{"formula": "K adatom on free-standing phosphorene", "xc": "dielectric-dependent range-separated hybrid r²SCAN", "remark": "depends on the cell's size; a charge is only barely stable; such values missed their lab check", "acceptor ionization energy (0/-) [eV]": 2.01, "(0/-) CTL below the CBM [eV]": 0.14, "position of the 0/-1 defect transition level relative to E_vac [eV]": -3.74}
{"formula": "amorphous In-Zn oxide (In:Zn = 2:1)", "case": "H atom (of a hydroxyl; nearest O at 0.972 and 2.59 Å; its O has Zn at 2.11 Å (which has 4 O), In at 2.35 Å (6 O), In at 2.44 Å (6 O)) at interstitial H (charge +1; as a hydroxyl; nearest metals Zn at 2.4 Å, In at 2.8 Å, In at 2.8 Å, In at 2.9 Å and In at 3.2 Å)", "xc": "HSE06 on r²SCAN geometries", "remark": "such values missed their lab check, which had only other elements; a learned potential made the glass", "NQCC C_Q for ²H [MHz]": 0.290, "quadrupole asymmetry parameter η": 0.02}
{"formula": "F/a-HfO2 at 6.7 F atoms nm⁻²", "case": "surface Hf atom (bonded to 5 O and F, and to N of the adsorbate; 3.4 Å below the adsorbate-free surface's top heavy atom) beside intact adsorbed trisilylamine, coverage = 0.84/nm2", "xc": "HSE06 ΔSCF on r²SCAN+rVV10 geometries", "remark": "its lab check passed, but had no case like this; one small patch, and a learned potential made the glass; the surface is metastable, as it has a lower form; less sure for a transition metal in a compound", "ΔBE(Hf 4f7/2) vs. the substrate peak [eV]": 0.51}
{"formula": "amorphous In-Ga-Zn-O (In:Ga:Zn = 1:2:1)", "case": "O atom (bonded to 3 Ga; 3.81 Å from the defect) at interstitial H (charge +1; as a hydroxyl; nearest metals Ga at 2.4 Å, Ga at 2.4 Å, Zn at 2.6 Å, Zn at 2.7 Å and In at 2.8 Å)", "xc": "DFT-r2SCAN", "remark": "not checked against measurements; a learned potential made the glass; without the cell's charged background, about 0.2 eV higher per unit of positive charge; with the core hole its sign may differ", "initial-state O 1s core-level binding energy shift relative to the O average in the defect-free film [eV]": 0.53, "ΔE_B(O 1s, initial state) with respect to the same site in the defect-free cell [eV]": 0.25}
{"formula": "amorphous indium-zinc oxide (1:3 In:Zn)", "case": "O atom (bonded to 4 Zn; 3.59 Å from the defect) at interstitial H (charge -1; as a hydroxyl; nearest metals Zn at 2.5 Å, Zn at 2.6 Å, Zn at 2.7 Å, Zn at 2.7 Å and In at 2.9 Å)", "xc": "HSE06 on r²SCAN geometries", "remark": "such values missed their lab check; a learned potential made the glass; it may ionize in a larger cell; metals trap two of the electrons, and in HSE06 such forms are almost never as stable as charge +1; includes a lasting rearrangement of the glass", "C_Q (e²qQ/h) of ¹⁷O [MHz]": 2.88}
{"formula": "polar o-HfO2 with 12.5% of the cations replaced by Sc and 3.12% of the O sites left vacant as compensation", "case": "(111) film, 0% biaxial strain, Hf28Sc4O62 SQS cell, homogeneous polarization switching with polar and spacer layers interchanged", "xc": "r²SCAN+rVV10", "remark": "this method missed its lab check; real films switch at far lower fields", "intrinsic coercive field from the maximum slope of the switching path, forward [MV/cm]": 11.9, "homogeneous-switching coercive field from the path's steepest slope, backward [MV/cm]": 12.6}
{"formula": "gaseous SeH(NEtMe)", "case": "name: (ethylmethylamido)hydridoselenium", "xc": "binary-encounter-Bethe (BEB) theory on G0W0 levels//ωB97X-D3(BJ)", "remark": "not checked against measurements", "total electron impact ionisation cross-section at 70 eV [Å²]": 16.2, "total electron impact ionisation cross-section at 100 eV [Å²]": 15.5, "total electron impact ionisation cross-section at 200 eV [Å²]": 12.0, "total electron impact ionisation cross-section at 500 eV [Å²]": 6.91, "total electron impact ionisation cross-section at 1000 eV [Å²]": 4.16}
{"formula": "O-covered W(110) (0.50 ML, threefold sites, 2×1)", "case": "Cl atom (bonded to 3 W of the surface) of reacted MoO2Cl2 (split into ClMoO2 (on W) and Cl (on W)), coverage = 0.88/nm2", "xc": "r²SCAN+rVV10", "remark": "other products may be lower", "closest Cl–W contact distance to the surface [Å]": 2.44, "Cl-W bond length to surface (max) [Å]": 2.73, "height along the surface normal, measured from the adsorbate-free slab's topmost heavy atom [Å]": 0.9}
{"formula": "tantalum nitride (TaN)", "sg": "P-6m2", "case": "Hf diffusing by the vacancy mechanism, on the Ta sublattice, in a pair with one Ta vacancy", "xc": "optB86b-vdW on r²SCAN geometries", "remark": "not checked against measurements", "E_b(solute–vacancy), with E_b > 0 for attraction [eV]": 0.27}
{"formula": "rock-salt PbSe", "sg": "Fm-3m", "case": "substitutional Ta impurity at the Pb site, using elemental reference phases for the atomic chemical potentials", "xc": "DFT-HSE06", "remark": "a hybrid suits this metal reservoir poorly; not checked against measurements", "midgap formation energy [eV]": -0.10, "lowest-formation-energy charge state at midgap [e]": 3, "formation energy E_f of the defect with charge +3 for a Fermi level at the top of the valence band [eV]": -1.19}
{"formula": "amorphous In-Ga-Zn-O (In:Ga:Zn = 3:2:1)", "case": "O atom (bonded to 1 In, 1 Ga and 1 Zn; 2.87 Å from the defect) at interstitial H (charge -1; as H on metal; nearest metals Zn at 1.7 Å, In at 1.8 Å, In at 2.6 Å, In at 3.3 Å and Ga at 3.7 Å)", "xc": "HSE06 on r²SCAN geometries", "remark": "such values missed their lab check; a learned potential made the glass; usually not the lowest form at this charge", "C_Q (e²qQ/h) of ¹⁷O [MHz]": 5.16}
{"formula": "the product complex of the gas-phase ligand exchange MoO2(CH3)Br + Al(CH3)3 → MoO2(CH3)2 + Al(CH3)2Br", "case": "singlet", "xc": "r²SCAN-D4//ωB97X-D3(BJ)", "remark": "not checked against measurements", "ΔH_298 with respect to the isolated reactants [kJ mol⁻¹]": -148.7}
{"formula": "β-Si3N4", "sg": "P63/m", "case": "Mg on Si's site next to Si on N's site, charge -2, spin 1/2, on the N site with 3 Si at a mean 1.74 Å, about Cs symmetry, nucleus: N with 2 Si at 1.64 to 1.65 Å and 1 Mg at 1.89 Å, 3.68 Å from the atom with the most spin", "xc": "DFT-HSE06", "integrated p spin density inside the atomic PAW sphere [electrons]": 0.008}
{"formula": "InF3 (01-12)", "case": "ligand transfer F* + BCl3 → Cl* + BFCl2, which hands Cl to a top In atom (originally bonded to 6 F; already with 2 Cl in place of as many F), surface area of 1.17 nm² per cell", "xc": "ωB97M-V//r²SCAN+rVV10", "remark": "r2SCAN+rVV10 missed its lab check on barriers; other bonds change too; the product has a lower form; the saddle may be that of another motion", "largest cumulative energy rise from any state to a later one on the reaction and desorption pathway [eV]": 1.49}
{"formula": "amorphous SiO2 slab bearing 4.1 OH per square nanometer of surface", "case": "band of the Mo-O stretch of O bonded to Mo (one mode per cell) at the reacting site after the step O-H* + O-MoOCl3* → (O)2MoOCl2* + HCl (earlier: MoOCl4 binds at O-H and loses Cl as HCl), in-plane cell area of 1.5 nm²", "xc": "r²SCAN+rVV10", "remark": "one small patch, and a learned potential made the glass; the product may have lower forms", "mean bond distance of the stretching bonds [Å]": 1.656, "axial component of the bond's Cartesian interatomic force constant [eV/Å²]": 55.9}
{"formula": "reactant complex of Ta(N(CH3)2)5 + CH3 → Ta(CH3NCH2)(N(CH3)2)4 + CH4 (gas-phase abstraction)", "case": "spin-1/2 state", "xc": "PBE0-D3(BJ)//ωB97X-D3(BJ)", "remark": "not checked against measurements", "ΔH_298 with respect to the isolated reactants [kJ mol⁻¹]": -2.6}
{"formula": "1L In2S2Se (α-In2Se3 prototype, bottom→top S-In-S-In-Se)", "case": "polar start, lower cation fourfold and upper cation sixfold coordinated, relaxed", "xc": "DFT-r2SCAN", "remark": "not checked against measurements; another form is lower than the polar one", "cell parameter a [Å]": 3.950, "distance between the top and bottom atomic planes [Å]": 6.44, "height of the central anion layer above the metals' mean position [Å]": 0.391, "out-of-plane dipole moment per unit area P_2D (positive upward) [pC/m]": -12.46, "electrostatic potential offset of the upper vacuum from the lower vacuum [V]": -1.408}
{"formula": "Ir", "sg": "Fm-3m", "case": "surface step with line direction [001] on the (110) plane, vicinal model: unreconstructed (320), single-height steps, terrace width = 6.8 Å", "xc": "RPBE on rescaled PBEsol geometries", "remark": "the same calculation in r2SCAN+rVV10 missed its lab check", "E_step per period along the step [meV]": 263, "ledge energy per unit length [meV/Å]": 67.8}
{"formula": "amorphous In-Ga-Zn-O (In:Ga:Zn = 2:1:3)", "case": "O atom (bonded to 1 In, 1 Ga and 2 Zn; 2.90 Å from the defect) at an O vacancy holding one H (charge -1; as H on metal; the missing O was bonded to 3 In and 1 Zn; nearest metals In at 2.0 Å, Zn at 2.4 Å, In at 2.4 Å, In at 2.5 Å and Zn at 2.9 Å)", "xc": "HSE06 on r²SCAN geometries", "remark": "such values missed their lab check; a learned potential made the glass; metals trap two of the electrons, and in HSE06 such forms are almost never as stable as charge +1; includes a lasting rearrangement of the glass", "C_Q (e²qQ/h) of ¹⁷O [MHz]": -2.12}
{"formula": "P21/c monoclinic phase of Hf0.5Zr0.5O2 with Si dopants on 6.25% of cation sites and Ce co-dopants on 6.25%", "case": "zero external stress, random alloy modelled by one Hf14Zr14Si2Ce2O64 SQS", "xc": "r²SCAN+rVV10", "remark": "the monoclinic phase is strongly distorted", "monoclinic cell angle [deg]": 98.1, "V/N_cation [Å3]": 35.03}
{"formula": "near-interfacial V_O center in the SiO2 (amorphous)/β-Ga2O3(-201) stack", "case": "distance to interface 2 = 0.4 Å, in a-SiO2, nearest neighbors 2 × Ga, 1 × Si", "xc": "DFT-HSE06", "remark": "one site in one model", "net spin moment, q = +2 [μ_B]": 0.00, "R_min(Ga-Ga) across the vacancy (charge +2) [Å]": 3.04}
{"formula": "otherwise clean Si(001)-(2×1) surface", "case": "reaction F* + H* → HF(g) (recombinative desorption) at facing atoms of two dimer rows (Si-F and Ge-H), A = 2.36 nm² per surface cell", "xc": "r²SCAN+rVV10", "remark": "not checked against measurements; a bare dimer is flat rather than buckled in some state; a state with two lone dangling bonds may have a lower, spin-polarized form", "ΔE_rxn (separated products) [eV]": 2.52}
{"formula": "diamond-cubic Ge", "case": "pair made of a S substitutional and a C substitutional, at the measured lattice, charge +1, spin 1/2, about C3v symmetry, nucleus: C with 3 Ge at 1.99 to 2.00 Å, part of the defect and with the most spin", "xc": "PBEsol on HSE06 geometries", "A_iso(¹³C) [MHz]": 45.5, "¹³C anisotropic hyperfine parameter b (A∥ = a + 2b) [MHz]": 30.8, "spin density integrated over the atom's Voronoi cell [electrons]": 0.359}
{"formula": "Si-C bond breaking by OH⁻ in the water-solvated Si(OH)3-CH3 cluster model of a low-permittivity organosilicate", "case": "2 extra explicit H2O, [etchant] = 1 M, associative pathway", "xc": "LC-ωPBE-D3(BJ)/SMD//B3LYP-D4", "remark": "this method missed its lab check", "Gibbs free energy of the reactant complex relative to the separated reactants at 25 °C [kJ mol⁻¹]": -3.6, "ΔG‡(TS1) vs. separated reactants (Si–O formation, 25 °C) [kJ mol⁻¹]": 45.1, "relative Gibbs energy of the intermediate adduct (25 °C, separated reactants taken as zero) [kJ mol⁻¹]": 32.3, "ΔG of TS2 vs. separated reactants (Si–C cleavage + H transfer, 25 °C) [kJ mol⁻¹]": 130.2, "G_rel of the product complex (25 °C, reference: infinitely separated reactants) [kJ mol⁻¹]": -91.5}